| compound | space group | case | method | remark | ΔHf [eV/atom] |
|---|---|---|---|---|---|
| Ba3Sr2Nb4O15 | P3m1 | - | PBEsol | - | -3.02 |
| Ni3Ga | I4/mmm, no. 139 | - | OFR2 | - | -0.28 |
| Bi2Os2O7 | Fd-3m, no. 227 | - | r²SCAN | - | -1.14 |
| MgCdSe2 | I-42d, no. 122 | - | LDA | - | -0.89 |
| Zr3PtNiCuAl3 | P-6, no. 174 | - | mBEEF | - | -0.83 |
| Fe7Al2 | P-3m1, no. 164 | - | PBEsol | - | -0.18 |
| Y2NiAl4Si2 | I4/mmm, no. 139 | - | r²SCAN | - | -0.66 |
| Ba2PtCoSb2 | P-6m2, no. 187 | - | r²SCAN | doubtful | -0.78 |
| VW3Se5Te3 | P3m1, no. 156 | - | HSE06 | doubtful: it includes the strain energy of another functional's geometry | -0.27 |
| Pd4AuAgSn4 | Pm | - | PBEsol | - | -0.41 |
| CuCPS | R3m, no. 160 | R3m ordered phase, 55% dissimilar pairs | PBEsol | - | 0.55 |
| Ba3SnS4 | P4/mmm, no. 123 | - | PBEsol | - | -1.68 |